Calculated properties

crystal & space group & theory & γ_surf [J m⁻²] \\
\hline
YCuSi2(311) surface & C2/m & r2SCAN meta-GGA & 1.0 \\